CuAg2O in C2/m, monoclinic by DFT (LDA) (remark: doubtful: it includes the strain energy of another functional's geometry) → formation energy -0.16 eV per atom